DFT results

* GaRh2Pt (Cmmm, #65): PBEsol (remark: without LO-TO splitting) highest zone-center phonon frequency 250 cm-1
* ZnZrMg (P4/nmm, #129), +2.4% (001) biaxial strain: SCAN density of states within about 0.2 eV of the Fermi level 0.679 states/eV per atom